DFT results

[r2SCAN] AsMnNaO7P in P1, triclinic: theoretical band gap = 1.09 eV
[PBEsol] B2CeOs3 in P6/mmm, hexagonal: log10 of the Kondo temperature in K = 4.0, share of the time for which Ce's 4f shell is empty, in the Kondo model = 45 %, mean strength of the 4f shell's mixing over the 3 eV below the Fermi level = 237 meV
[r2SCAN] Fe2SeTe3 in R-3, rhombohedral: net moment = 0.20 μB/atom
[r²SCAN+U] Fe3Li5O8 in R-3m, rhombohedral: net moment = 0.19 μB/atom